Simulation summary

| compound | space group | system | theory | remark | result | measured |
|---|---|---|---|---|---|---|
| MoTaTe4 | Pm, no. 6 | - | DFT-LDA | doubtful: it includes the strain energy of another functional's geometry | ΔEf -0.3 eV per atom | - |
| H4Na2Pd | I4/mmm, no. 139 | - | HSE06@PBE | - | calculated smallest valence-to-conduction band gap at the same k-point 3.454 eV | - |
| Hg3InGa2C3 | P-62m | - | PET-MAD-S 1.6 (machine-learned potential) | without LO-TO splitting | top zone-centre optical mode 761 cm^-1 | - |
| silicon carbide | P6_3/mmc, no. 194 | - | GGA-PBE | - | DOS within ~0.2 eV of EF 0.119 states/eV per atom; energy relative to the P63mc phase 785.0 meV/atom | - |
| Fe7Pt8Ni | Cmmm | - | LDA (VWN) | - | DOS within ~0.4 eV of EF 0.960 states/eV per atom; spin polarization near EF -27.68 %; maximum local spin moment 2.859 μB | - |
| wurtzite mercury sulfide | P6_3mc, no. 186 | lattice fixed to that of CdS | mBJ | - | conduction-band effective mass 0.10 m₀ | unstrained HgS (β, F-43m): electron mass 0.028 m_e |
| Ge4HfN8Si | R3m, no. 160 | under biaxial strain of +1.6% in the (10-10) plane | r²SCAN | - | ΔE vs. the undeformed cell 7.119 meV/atom; average in-plane stress (σxx + σyy)/2 (tensile > 0) 7.170 GPa | - |
| cesium scandium molybdate | P-3m1, no. 164 | +1% strain applied along the [1-100] axis | GGA-PBE | - | mean lateral strain ε_lat -0.355 % | - |